Simulation summary

[DFT (PBE)] Ni6PdPt (#123): density of states within about 0.2 eV of the Fermi level = 1.544 states/eV per atom, spin polarisation near the Fermi level = -69.26 %, largest spin moment on one atom = 0.779 μB
[LDA+SOC] Ag (Fm-3m) (remark: doubtful): density of states within about 0.2 eV of the Fermi level = 0.282 states/eV per atom
[WC] MoReSe4, nanosheet, +1% biaxial strain in its plane: density of states within about 0.2 eV of the Fermi level = 0.439 states/eV per atom
[SCAN] CGeSi2 (#115), -1% biaxial strain in the (001) plane: density of states within about 0.2 eV of the Fermi level = 0.195 states/eV per atom
[DFT (PBEsol)] Hf2AuCuSi4 (P-4m2), -0.8% biaxial strain in the (110) plane: density of states within about 0.2 eV of the Fermi level = 0.381 states/eV per atom, energy relative to the unstrained cell = 1.971 meV/atom, mean in-plane stress, positive in tension = -2.533 GPa
[PW91] TaNb2C3 (Immm), -1.5% uniaxial strain along [001]: density of states within about 0.2 eV of the Fermi level = 0.339 states/eV per atom
[DFT-LDA] ordered InSbSe0.5Te2.5 (#6) (remark: doubtful): density of states within about 0.2 eV of the Fermi level = 0.151 states/eV per atom
[r2SCAN meta-GGA] WReS4 (P-6m2), on the lattice of TiReS4: density of states within about 0.2 eV of the Fermi level = 0.454 states/eV per atom
[DFT-LDA] ordered W0.2Mo0.8 (#69), +2% biaxial strain in the (001) plane: density of states within about 0.2 eV of the Fermi level = 0.625 states/eV per atom
[LDA (VWN)] Nb2P3Ta (#164): density of states within about 0.2 eV of the Fermi level = 0.731 states/eV per atom
[r2SCAN meta-GGA] β-thorium: density of states within about 0.2 eV of the Fermi level = 1.447 states/eV per atom, mean Fermi velocity = 5.284 10⁵ m/s, energy relative to the fcc structure = 156.2 meV/atom
[DFT-LDA] NbS4W, nanosheet, +4% biaxial strain in its plane: density of states within about 0.2 eV of the Fermi level = 0.394 states/eV per atom, energy relative to the unstrained cell = 46.83 meV/atom, mean in-plane stress, positive in tension = 5.821 N/m